Computed values

Calculations on a Fe_{Ge} center in beta-Ge3N4 (P63/m) (1/18 substitution) with MS0 yield a computed gap between the highest occupied and lowest unoccupied levels of 0.492 eV. Calculations on the (010) surface of CaMnF6 (C2/m) (8.6 Å film) with r2SCAN yield an E_vac − E_CBM of 6.26 eV. With HSE06, we obtain for the (100) surface of Mn2Hg5 (P4/mbm) (4.9 Å film) (remark: doubtful) a spin polarization P close to the Fermi level of -27.97 %. Calculations on HfMoN2 (P-6m2) with r2SCAN yield a density of states N(E) averaged over approximately E_F ± 0.4 eV of 0.409 states/eV per atom. With PBEsol, we obtain for Sn5Ge9Si2 (Cm) a density of states N(E) averaged over approximately E_F ± 0.4 eV of 0.121 states/eV per atom. With HSE06, we obtain for B5N4P (I-4) a cell length a of 6.019 Å, a c-axis lattice parameter of 3.806 Å, a density ρ of 3.398 g/cm^3, a ⟨d_NN⟩ of 1.612 Å and a shortest interatomic distance d_min of 1.584 Å. Calculations on a Pb_{Sc} center in rock-salt NSc (1/16 substitution) with PBEsol yield a ΔE_sub of 7.19 eV. Calculations on C3Si2W (Imm2) with PBEsol yield a cell volume per atom of 11.2 A^3/atom.